Simulation summary

compound  space group  case  functional  remark  result  experimental value
Zn2PdCoN  P4/mmm, #123  -  MACE-MPA-0 (machine-learned potential)  -  compression modulus 134 GPa  -
ZnSe  R3m, #160  -  HSE06  -  computed band gap E_g 2.5 eV  ZnSe (F-43m): band gap 2.67 eV (300 K, direct)
Mg3BN3  P4/mmm  at 10 GPa  LDA  -  compression modulus 169 GPa  -
SnMoW  I4/mmm, #139  at 4.5 GPa  SevenNet-0 (machine-learned potential)  -  lowest Γ-point phonon frequency excluding acoustic modes (imaginary reported as negative) 19.17 cm^-1  -
BiIrPb2O6  R-3, #148  -  SevenNet-l3i5 (machine-learned potential)  -  lowest Γ-point phonon frequency excluding acoustic modes (imaginary reported as negative) 62.25 cm^-1  -
ZrAl3  P4/mmm, #123  on the lattice of Mg3Zr  PBEsol  -  density of states within about 0.2 eV of the Fermi energy 0.806 states/eV per atom; ⟨v_F⟩ 4.078 10⁵ m/s; unscreened plasma energy averaged over polarisation directions 5.046 eV; ω_p (basal plane) 4.968 eV; unscreened plasma frequency along c 5.197 eV; orientationally averaged ρλ figure of merit 11.32 10⁻¹⁶ Ω m²  -
AlNi  Pmmn, #59  -  PET-MAD-S 1.6 (machine-learned potential)  without LO-TO splitting  top zone-centre optical mode 365 cm^-1  -
LiGeP  P3m1, #156  -  LDA  -  compression modulus 43 GPa  -
Nb3NaO8  C2/c, #15  -  HSE06  -  formation enthalpy -2.7 eV atom⁻¹  -
Sn3SSe5  P3m1, #156  -  rVV10  doubtful: the gap is so narrow that the bands may be inverted  conduction-band effective mass 0.27 m₀  -
Pb5S4Se  R3m  on the lattice of Hg5S4Se  r2SCAN  without LO-TO splitting  top zone-centre optical mode 300 cm^-1  -
Al6NbMo  C2/m, #12  -  r2SCAN  -  formation enthalpy -0.4 eV atom⁻¹  -